DFT results

r2SCAN predicts that Al2ZnPtY [I4mm] has an electrical resistivity at 300 K of 18 uOhm cm.